{"compound": "SrPdIn", "space_group": "No. 187", "method": "SevenNet-l3i5 (machine-learned potential)", "remark": "doubtful: it relaxed to a cell whose proportions differ from the given one's by over 8%", "C44 [GPa]": 17.58, "ν (Hill average)": 0.349}
{"compound": "HfNb3P2", "space_group": "No. 107", "method": "PET-OMAD-S (machine-learned potential)", "C44 [GPa]": 72.37, "ν (Hill average)": 0.400}
{"compound": "ordered ZrPtGa0.5Al0.5", "space_group": "No. 187", "method": "MACE-MPA-0 (machine-learned potential)", "C44 [GPa]": 42.98, "ν (Hill average)": 0.339, "longitudinal acoustic velocity (polycrystalline average) [km s⁻¹]": 4.356, "vt (polycrystal) [km s⁻¹]": 2.150, "ΘD (elastic) [K]": 276.4}
{"compound": "Ga2Al4P3Bi3", "space_group": "No. 115", "method": "PET-MAD-S 1.6+D3(BJ) (machine-learned potential)", "C44 [GPa]": 41.38, "ν (Hill average)": 0.275, "longitudinal acoustic velocity (polycrystalline average) [km s⁻¹]": 4.401, "vt (polycrystal) [km s⁻¹]": 2.453, "ΘD (elastic) [K]": 276.7}
{"compound": "TiRh4Al3", "space_group": "No. 139", "method": "MACE-MPA-0 (machine-learned potential)", "C44 [GPa]": 100.8, "ν (Hill average)": 0.330, "longitudinal acoustic velocity (polycrystalline average) [km s⁻¹]": 6.160, "vt (polycrystal) [km s⁻¹]": 3.103, "ΘD (elastic) [K]": 431.1}
{"compound": "Hg2AgInSe4", "space_group": "I-42m", "method": "PET-OMAD-S (machine-learned potential)", "C44 [GPa]": 21.42, "ν (Hill average)": 0.371, "longitudinal acoustic velocity (polycrystalline average) [km s⁻¹]": 3.188, "vt (polycrystal) [km s⁻¹]": 1.445, "ΘD (elastic) [K]": 159.7}
{"compound": "hcp indium", "method": "r2SCAN", "C44 [GPa]": -1.67}
{"compound": "Sc5Co4Pd", "space_group": "No. 123", "method": "PET-OMat-S (machine-learned potential)", "C44 [GPa]": 51.11, "ν (Hill average)": 0.321, "longitudinal acoustic velocity (polycrystalline average) [km s⁻¹]": 5.361, "vt (polycrystal) [km s⁻¹]": 2.752, "ΘD (elastic) [K]": 365.5}
{"compound": "ordered In0.8Al0.2P", "space_group": "No. 119", "method": "PET-OMAD-S (machine-learned potential)", "C44 [GPa]": 43.57, "ν (Hill average)": 0.295, "empirically predicted hardness HV [GPa]": 4.907, "longitudinal acoustic velocity (polycrystalline average) [km s⁻¹]": 5.052, "vt (polycrystal) [km s⁻¹]": 2.724, "ΘD (elastic) [K]": 312.5}
{"compound": "LaAgMgAl4", "space_group": "P4/mmm", "method": "PET-OMAD-S (machine-learned potential)", "C44 [GPa]": 37.58, "ν (Hill average)": 0.261, "longitudinal acoustic velocity (polycrystalline average) [km s⁻¹]": 5.133, "vt (polycrystal) [km s⁻¹]": 2.920, "ΘD (elastic) [K]": 352.5}
{"compound": "CsGeSb", "space_group": "No. 156", "method": "PBEsol", "C44 [GPa]": 19.69, "ν (Hill average)": 0.266, "longitudinal acoustic velocity (polycrystalline average) [km s⁻¹]": 3.057, "vt (polycrystal) [km s⁻¹]": 1.727, "ΘD (elastic) [K]": 175.6}
{"compound": "Mg2Zn3Al", "space_group": "No. 166", "method": "PET-OMAD-S (machine-learned potential)", "C44 [GPa]": 22.84, "ν (Hill average)": 0.331, "longitudinal acoustic velocity (polycrystalline average) [km s⁻¹]": 4.710, "vt (polycrystal) [km s⁻¹]": 2.367, "ΘD (elastic) [K]": 310.3}
{"compound": "Ti6AgSn", "space_group": "No. 187", "method": "PET-OMat-S (machine-learned potential)", "C44 [GPa]": 44.89, "ν (Hill average)": 0.312, "longitudinal acoustic velocity (polycrystalline average) [km s⁻¹]": 5.431, "vt (polycrystal) [km s⁻¹]": 2.840, "ΘD (elastic) [K]": 362.8}
{"compound": "Pb2MgSnTe4", "space_group": "No. 160", "method": "PET-MAD-S 1.6 (machine-learned potential)", "C44 [GPa]": 30.21, "ν (Hill average)": 0.282, "longitudinal acoustic velocity (polycrystalline average) [km s⁻¹]": 3.123, "vt (polycrystal) [km s⁻¹]": 1.722, "ΘD (elastic) [K]": 179.5}
{"compound": "RbNbS2", "space_group": "No. 187", "method": "MACE-MPA-0+D3(BJ) (machine-learned potential)", "C44 [GPa]": 40.19, "ν (Hill average)": 0.277, "longitudinal acoustic velocity (polycrystalline average) [km s⁻¹]": 5.664, "vt (polycrystal) [km s⁻¹]": 3.146, "ΘD (elastic) [K]": 378.4}
{"compound": "TaHf4VC3", "space_group": "No. 156", "method": "PET-OMat-S (machine-learned potential)", "C44 [GPa]": 40.18, "ν (Hill average)": 0.307, "longitudinal acoustic velocity (polycrystalline average) [km s⁻¹]": 4.561, "vt (polycrystal) [km s⁻¹]": 2.407, "ΘD (elastic) [K]": 324.5}
{"compound": "ZnYSn2", "space_group": "P4/mmm", "method": "HSEsol", "C44 [GPa]": 24.37, "ν (Hill average)": 0.344, "longitudinal acoustic velocity (polycrystalline average) [km s⁻¹]": 3.799, "vt (polycrystal) [km s⁻¹]": 1.854, "ΘD (elastic) [K]": 220.0}
{"compound": "ordered Hg0.2Zn0.8S0.2Te0.8", "space_group": "No. 82", "method": "Stillinger-Weber (force field)", "C44 [GPa]": 29.21, "ν (Hill average)": 0.335, "longitudinal acoustic velocity (polycrystalline average) [km s⁻¹]": 4.093, "vt (polycrystal) [km s⁻¹]": 2.039, "ΘD (elastic) [K]": 225.8}
{"compound": "La2CSe", "space_group": "No. 194", "method": "PET-OMAD-S (machine-learned potential)", "C44 [GPa]": 42.82, "ν (Hill average)": 0.339, "longitudinal acoustic velocity (polycrystalline average) [km s⁻¹]": 4.352, "vt (polycrystal) [km s⁻¹]": 2.150, "ΘD (elastic) [K]": 248.4}
{"compound": "RuIr", "space_group": "No. 123", "method": "PET-OMAD-S (machine-learned potential)", "C44 [GPa]": 286.2, "ν (Hill average)": 0.203, "longitudinal acoustic velocity (polycrystalline average) [km s⁻¹]": 6.205, "vt (polycrystal) [km s⁻¹]": 3.787, "ΘD (elastic) [K]": 520.5}
{"compound": "ordered InP0.25As0.5Sb0.25", "space_group": "No. 115", "method": "PET-OMat-S (machine-learned potential)", "C44 [GPa]": 31.82, "ν (Hill average)": 0.283, "empirically predicted hardness HV [GPa]": 3.585, "longitudinal acoustic velocity (polycrystalline average) [km s⁻¹]": 3.885, "vt (polycrystal) [km s⁻¹]": 2.138, "ΘD (elastic) [K]": 227.2}
{"compound": "TiNiPd2", "space_group": "No. 123", "method": "PET-OMat-S (machine-learned potential)", "C44 [GPa]": 109.1, "ν (Hill average)": 0.289, "longitudinal acoustic velocity (polycrystalline average) [km s⁻¹]": 5.626, "vt (polycrystal) [km s⁻¹]": 3.066, "ΘD (elastic) [K]": 422.4}
{"compound": "NbAuAl", "space_group": "No. 107", "method": "PET-OMAD-S (machine-learned potential)", "C44 [GPa]": 96.46, "ν (Hill average)": 0.348, "longitudinal acoustic velocity (polycrystalline average) [km s⁻¹]": 4.593, "vt (polycrystal) [km s⁻¹]": 2.218, "ΘD (elastic) [K]": 292.8}
{"compound": "PdSn2", "space_group": "No. 225", "method": "PBEsol", "C44 [GPa]": 20.95, "Drude plasma energy ħω_p averaged over directions [eV]": 6.588, "orientation-averaged ρλ product [10⁻¹⁶ Ω m²]": 11.62, "ν (Hill average)": 0.387, "longitudinal acoustic velocity (polycrystalline average) [km s⁻¹]": 3.799, "vt (polycrystal) [km s⁻¹]": 1.629}
{"compound": "Ti2MoNi", "space_group": "No. 123", "method": "PET-OMat-S (machine-learned potential)", "C44 [GPa]": 24.72, "ν (Hill average)": 0.383, "longitudinal acoustic velocity (polycrystalline average) [km s⁻¹]": 5.461, "vt (polycrystal) [km s⁻¹]": 2.378, "ΘD (elastic) [K]": 326.1}
{"compound": "CdAl4N4Te", "space_group": "R3m", "method": "PET-OMAD-S (machine-learned potential)", "C44 [GPa]": 0.56, "ν (Hill average)": 0.375}
{"compound": "Nb2W2C3", "space_group": "R3m", "method": "PET-OMAD-S (machine-learned potential)", "C44 [GPa]": 70.93, "ν (Hill average)": 0.340, "longitudinal acoustic velocity (polycrystalline average) [km s⁻¹]": 5.963, "vt (polycrystal) [km s⁻¹]": 2.933, "ΘD (elastic) [K]": 433.3}
{"compound": "trinickel boride (Ni3B)", "space_group": "No. 167", "method": "SevenNet-l3i5 (machine-learned potential)", "C44 [GPa]": 65.73, "ν (Hill average)": 0.368, "longitudinal acoustic velocity (polycrystalline average) [km s⁻¹]": 5.813, "vt (polycrystal) [km s⁻¹]": 2.660, "ΘD (elastic) [K]": 416.8}
{"compound": "BeSe", "space_group": "P42/mnm", "method": "PET-OMAD-S (machine-learned potential)", "C44 [GPa]": 44.31, "ν (Hill average)": 0.273, "longitudinal acoustic velocity (polycrystalline average) [km s⁻¹]": 5.527, "vt (polycrystal) [km s⁻¹]": 3.089, "ΘD (elastic) [K]": 392.8}
{"compound": "CuInSiTe4", "space_group": "No. 82", "method": "MACE-MPA-0 (machine-learned potential)", "C44 [GPa]": 20.53, "ν (Hill average)": 0.280, "longitudinal acoustic velocity (polycrystalline average) [km s⁻¹]": 2.966, "vt (polycrystal) [km s⁻¹]": 1.639, "ΘD (elastic) [K]": 170.8}
{"compound": "BeMg3Se4", "space_group": "No. 121", "method": "MACE-MPA-0 (machine-learned potential)", "C44 [GPa]": 31.66, "ν (Hill average)": 0.307, "longitudinal acoustic velocity (polycrystalline average) [km s⁻¹]": 5.024, "vt (polycrystal) [km s⁻¹]": 2.650, "ΘD (elastic) [K]": 303.7}
{"compound": "NiAlP", "space_group": "No. 216", "method": "PBEsol", "C44 [GPa]": 76.26, "ν (Hill average)": 0.348, "longitudinal acoustic velocity (polycrystalline average) [km s⁻¹]": 6.643, "vt (polycrystal) [km s⁻¹]": 3.207, "ΘD (elastic) [K]": 452.6}